Calculated properties

crystal & space group & method & remark & net magnetization [μB/atom] \\
\hline
MgMoO & No. 129 & r2SCAN & the magnetic order is undecided & 0.02 \\
Al$_{2}$Ni & No. 225 & r2SCAN & - & 0.00 \\
Ca3AlN3 & P4/mmm & r2SCAN & - & 0.00 \\
TiWMn2 & Fm-3m & r2SCAN & - & 0.00 \\